transition-state theory on HSE06-D3(BJ)//r2SCAN+rVV10 predicts that the reaction C8H18O3P* + H2 → OctPO3H2 + H* at a full inhibitor layer of octylphosphonic acid (bound by OctPO3H2 + OH* → PC8H18O3* + H2O; 4.1 per nm²) on a-SiO2 (4.1 OH/nm²) (A = 1.45 nm², P = 10 Pa) (remark: r2SCAN+rVV10 missed its lab check on layers' densities and losses; one patch of a glass that a learned potential made; the loss may only thin the layer; the reference surface relaxed to a lower form; the slab has a lower form) has a log10 of the net rate per site in s⁻¹, ignoring competing reactions (150 °C) of -15.9, a log10 of the net rate per site in s⁻¹, ignoring competing reactions (250 °C) of -12.2, a log10 of the net rate per site in s⁻¹, ignoring competing reactions (350 °C) of -9.8 and a log10 of the net rate per site in s⁻¹, ignoring competing reactions (450 °C) of -8.0.
transition-state theory on rev-vdW-DF2//r2SCAN+rVV10 predicts that the reaction Hf(NEtMe)4 → HfC12H32N4(H)* (in which the surface's O-H bond parts, with what it took from the surface in brackets; Hf(NEtMe)4 = tetrakis(ethylmethylamido)hafnium) at a full inhibitor layer of butylphosphonic acid (bound by BuPO3H2 + OH* → PC4H10O3* + H2O; 3.3 per nm²) on amorphous HfO2 with 6.7 OH per nm² (1.19 nm² cell, gas at 10 Pa) (remark: not checked against measurements; an unconfirmed saddle; one patch of a glass that a learned potential made; the product can fall back, so it assumes a further step that takes 1 s; with estimated vibrations) has a log10 of the net rate per site in s⁻¹, ignoring competing reactions (150 °C) of -21.2, a log10 of the net rate per site in s⁻¹, ignoring competing reactions (250 °C) of -20.6 and a log10 of the net rate per site in s⁻¹, ignoring competing reactions (350 °C) of -20.2.